First-principles data

Compound  Space group  System  observed  Functional  Remark  Result
MnYF₆  Fm3̄m, no. 225  -  -  r²SCAN  -  average DOS within approximately ±0.2 eV of the Fermi level 0.509 states/eV per atom; spin polarization near the Fermi level 100 %; maximum local spin moment 3.538 μB
ZnGaHf  Imma, no. 74  -  -  r²SCAN  -  average DOS within approximately ±0.2 eV of the Fermi level 0.505 states/eV per atom; intraband plasma frequency ω_p (isotropic average) 3.922 eV; product of resistivity and electron mean free path, averaged over directions 14.60 10⁻¹⁶ Ω m²
Pd₅CdAs  P4/mmm, no. 123  -  -  r²SCAN  -  average DOS within approximately ±0.2 eV of the Fermi level 0.317 states/eV per atom
B2 PdMn  Pm3̄m, no. 221  +2% isotropic strain within the (110) plane  unstrained PdMn (P4/mmm): ordered moment 4.4 μB (for Mn, neutron diffraction)  r²SCAN  not the ground state  average DOS within approximately ±0.2 eV of the Fermi level 0.496 states/eV per atom; spin polarization near the Fermi level -42.94 %; maximum local spin moment 4.258 μB; direction-averaged in-plane stress σ_ip (positive for tension) 3.264 GPa
TiZr₃N  Pm3̄m, no. 221  -  -  WC  -  average DOS within approximately ±0.2 eV of the Fermi level 0.984 states/eV per atom
PbSn₃Co₂  Fmm2, no. 42  under 4 GPa  -  HISS+SOC  -  average DOS within approximately ±0.2 eV of the Fermi level 0.290 states/eV per atom
HfTi2Cu3  P-3m1  -  -  LDA  -  average DOS within approximately ±0.2 eV of the Fermi level 1.389 states/eV per atom; spin polarization near the Fermi level 3.07 %; maximum local spin moment 0.460 μB
Al₅N₂P₂As  R3m, no. 160  ε_[11̄00] = -1%, uniaxial  -  optB88-vdW  -  average DOS within approximately ±0.2 eV of the Fermi level 0.043 states/eV per atom